Computed values

Crystal; Symmetry; Case; Method; Remark; Result
ScAl; Pm-3m; point defect Zr_Sc; RPBE on r2SCAN geometries; not checked against measurements; solution energy of Zr relative to bulk Zr and bulk Sc 0.22 eV
WN; Pm-3m; C trapped at a vacancy of N, C neighboring 4 W, incl. N vacancy formation, μ_C from CH4 with H2 as product, μ_N from pure N; PBEsol on rescaled r2SCAN geometries; not checked against measurements; "dissolution energy neglecting zero-point vibrations 3.67 eV; solution energy E_sol with r²SCAN ZPE 3.14 eV"